Calculated properties

With at 0 K, r²SCAN, we obtain for K5Nb4SbO15 (Cm) a largest clamped electro-optic coefficient of 99.84 pm/V, a n³r^S in the optimum orientation of 1109.4 pm/V and a maximum clamped n³r/ε (ε along the applied field) of 10.86 pm/V.
Calculations on rhombohedral lead selenite (R3m) with at 0 K, r²SCAN+rVV10 yield a largest clamped electro-optic coefficient of 7.44 pm/V, a largest product of refractive index cubed and clamped Pockels coefficient of 66.9 pm/V and a clamped n³r/ε in the optimal direction (ε parallel to the applied field) of 5.71 pm/V.
Calculations on cubic RbMgBO₃ (P2₁3) with at 0 K, r²SCAN+rVV10 yield a largest clamped electro-optic coefficient of 0.19 pm/V, a n³r^S in the optimum orientation of 0.7 pm/V and a maximum clamped n³r/ε (ε along the applied field) of 0.13 pm/V.
Calculations on α-alane (aluminum hydride) with at 0 K, the Pockels tensor yield a largest clamped electro-optic coefficient of 0.00 pm/V, a clamped n³r/ε in the optimal direction (ε parallel to the applied field) of 0.00 pm/V and a largest product of refractive index cubed and clamped Pockels coefficient of 0.00 pm/V.
With at 0 K, r²SCAN, we obtain for LiIO3 (Pna21) a largest clamped electro-optic coefficient of 6.60 pm/V, a clamped n³r/ε in the optimal direction (ε parallel to the applied field) of 6.67 pm/V and a largest product of refractive index cubed and clamped Pockels coefficient of 35.8 pm/V.
With at 0 K, r²SCAN, we obtain for orthorhombic Ba₂ZrTiO₆ (Amm2) a largest clamped electro-optic coefficient of 14.75 pm/V, a largest product of refractive index cubed and clamped Pockels coefficient of 149.0 pm/V and a clamped n³r/ε in the optimal direction (ε parallel to the applied field) of 3.55 pm/V.
Calculations on rhombohedral Ca₂AlNbO₆ (R3̄) with at 0 K, the Pockels tensor yield a largest clamped electro-optic coefficient of 0.00 pm/V, a maximum clamped n³r/ε (ε along the applied field) of 0.00 pm/V and a n³r^S in the optimum orientation of 0.0 pm/V.
Calculations on rhombohedral cesium tin fluoride (R3m) with at 0 K, LDA yield a largest clamped electro-optic coefficient of 7.74 pm/V, a largest product of refractive index cubed and clamped Pockels coefficient of 45.2 pm/V and a maximum clamped n³r/ε (ε along the applied field) of 3.53 pm/V.